Simulation summary

With r²SCAN+U+rVV10, we obtain for Cs2KNiBr6 (space group P-3m1) an electrons per atom (filled shells, Cs 5p) of 6.0, a band centre from the Fermi level (filled shells, Cs 5p) of -6.81 eV, an electrons per atom (filled shells, K 3p) of 6.0, a band centre from the Fermi level (filled shells, K 3p) of -12.13 eV, an electrons per atom (filled shells, Ni 3d) of 8.3 and a band centre from the Fermi level (filled shells, Ni 3d) of -3.47 eV. Calculations on the Cu-Zn compound Cu$_3$Zn (space group P6$_3$/mmc) with DFT-r2SCAN yield an absorption of a small sphere in water (400 to 700 nm) of 24 μm²/μm³ and an absorption of a small sphere in water (700 to 1350 nm) of 1.7 μm²/μm³.